{"formula": "Ta5Mo4Pt", "sg": "P4/mmm", "xc": "r²SCAN+SOC", "computed band gap [eV]": 0.00}
{"formula": "In4AlAs4Sb", "sg": "Cm", "xc": "B1WC", "computed band gap [eV]": 0.48}
{"formula": "CsZnAs", "sg": "P-6m2", "case": "(11-20) surface, 4.2 Å film", "xc": "HSE06", "computed band gap [eV]": 1.78}
{"formula": "SbP", "sg": "R3m", "case": "sheet, 1 layer", "xc": "TPSS", "computed band gap [eV]": 1.84}
{"formula": "Ba2SrCa", "sg": "F-43m", "xc": "r²SCAN+SOC", "computed band gap [eV]": 0.00}
{"formula": "TiMo4", "sg": "R-3m", "case": "(0001) slab, 4.5 Å film", "xc": "HSE06", "computed band gap [eV]": 0.00}
{"formula": "Hf2AgZn2", "sg": "P4/mbm", "case": "(101) slab, 10.2 Å film", "xc": "r2SCAN", "computed band gap [eV]": 0.00}
{"formula": "ordered Hg0.25Cd0.75S", "sg": "Amm2", "xc": "r²SCANh", "computed band gap [eV]": 1.60}
{"formula": "Mg5CdS6", "sg": "C2/m", "xc": "r2SCAN", "computed band gap [eV]": 2.65}
{"formula": "Co2CuAl3", "sg": "P4/mmm", "case": "(110) slab, 10.0 Å film", "xc": "HSE06", "computed band gap [eV]": 0.00}
{"formula": "VW8", "sg": "I4/mmm", "case": "(110) slab, 13.3 Å film", "xc": "HSE06", "computed band gap [eV]": 0.00}
{"formula": "Rb3LaCl6", "sg": "C2/m", "case": "(010) surface, 12.0 Å film", "xc": "HSE06", "computed band gap [eV]": 5.88}